Calculated properties

[r2SCAN+D3(BJ)] AuAgCs2Cl6 (#139), F_Cl (next to 1 Ag), 1 in 24: substitution energy = -0.84 eV
[MS1] CdI2-type PdTe2, Cr_Pd, 1 in 9 (remark: doubtful: it includes the strain energy of another functional's geometry): substitution energy = 0.51 eV
[TM] LuWO4Cl (P-1), Te substituting for Cl, 1 in 4 (remark: doubtful: it includes the strain energy of another functional's geometry): substitution energy = 3.31 eV
[r2SCAN+D3(BJ)] SbAsS3 (#62), Bi_Sb, 1 in 8 (remark: doubtful: the cells may differ in a second way, such as a distortion that only some of them made, so their differences needn't come from the stated change): substitution energy = -0.37 eV
[r2SCAN] Ga2Ag2SeTe3 (#5), Sb_Te (site 2 of 2), 1 in 12: substitution energy = 1.19 eV
[r2SCAN+D3(BJ)] Pt3Cs2Se4 (#69), Br_Se, 1 in 16: substitution energy = 1.15 eV
[HSE06] AlInSc2C (#123), Sn_In, 1 in 6: substitution energy = -0.26 eV
[r2SCAN] Ag5Al3 (P-4m2), Ga substituting for Al (next to 8 Ag and 4 Al), 1 in 12: substitution energy = 0.20 eV
[PET-OMAD-S+D3(BJ) (machine-learned potential)] AlIn5PSb5 (#1), Cd_In (site 2 of 5), 1 in 20: substitution energy = 0.33 eV
[SevenNet-l3i5 (machine-learned potential)] Ga2FeRu4Mn (#123), Si_Ga (site 1 of 2), 1 in 8: substitution energy = -0.86 eV
[PET-MAD-S 1.6 (machine-learned potential)] AgPd2S3 (#164), Cl_S, 1 in 18: substitution energy = -0.48 eV
[HSE06] Al7Ag5 (#6), Au_Ag (site 1 of 4), 1 in 10: substitution energy = -0.61 eV